Fm-3m Cs2ZrCl6(110) on Fd-3m Lu2Ti2O7(110); r²SCAN+rVV10 with HSE06 band edges; valence band discontinuity ΔE$_v$ (positive if higher in the film) -1.03 eV; conduction band discontinuity ΔE$_c$ (positive if higher in the film) -0.378 eV
In0.1875Ga0.8125As0.0625Sb0.9375/Al0.625Ga0.375As0.0625Sb0.9375 on GaSb(001); HSE06 + SOC; conduction band discontinuity ΔE$_c$ (positive if higher in the second layer) 0.604 eV; valence band discontinuity ΔE$_v$ (positive if higher in the first layer) 0.346 eV; computed band gap E$_g$ of the first layer 0.380 eV; computed band gap E$_g$ of the second layer 1.33 eV
Sb$_2$Te(0001)/InGaZnO$_4$(11$\bar{2}$0) Schottky contact; r²SCAN+rVV10 with HSE06 band edges (remark: this method failed a lab check: a barrier's change between two metals on one substrate); Schottky barrier Φ$_n$ 0.704 eV; Schottky barrier Φ$_p$ 2.28 eV
LiHf3Re2 (space group P4/mmm); DFT-r2SCAN; net magnetization 0.0 μB/atom
Li(110) on Ta-ended Ta2N(0001) (ε-Fe2N structure); r²SCAN+rVV10; work of separation (WoS) 2.23 J/m^2; W$_{ad}$ (capped at 2γ_metal) 1.10 J/m^2; wetting angle 0 degrees; interfacial separation 2.48 Å
Bi1 In2 Mg3 O12 Pb1 Tl1 (space group R3, #146), carriers: electrons; DFT-HSE06; minimum direct CB1–CB2 splitting near the CBM (HSE06, up to 5 eV) 1.87 eV
ScPt$_3$(110)/V$_2$C(010); r²SCAN+rVV10; work of interfacial separation 4.53 J/m^2; shortest distance across the interface 2.01 Å; interfacial contact potential 1.05 eV
TiAlN$_2$(110) [rock salt (100)]/fcc Co(111), coincidence cell 2; r²SCAN+rVV10; work of interfacial separation 2.43 J/m^2; shortest distance across the interface 2.02 Å; interfacial contact potential -2.64 eV